Computed values

We ran a mean-field microkinetic model on optB88-vdW//rev-vdW-DF2 (worse than guessing on published processes) on Ir-on-Ir(211) thermal ALD (precursor: Ir(acac)(CO)2, first co-reactant: O2, second co-reactant: H2) (doses: 10 Pa for 2 s then 100 Pa for 10 s then 100 Pa for 10 s, with 5 s purges, acac: acetylacetonate) (remark: this model missed its lab check; every site acts as a step edge in the model; the precursor already loosens a ligand as it lands; the model has no sink for the precursor's carbon, so any that stays limits growth; unlimited, CVD-like growth from an endless supply of gas, with solid C favoured; the outcome rests on a by-product's vapour pressure, which is very unsure) and found that its net Ir growth per cycle (400 °C) is 30 atoms/nm².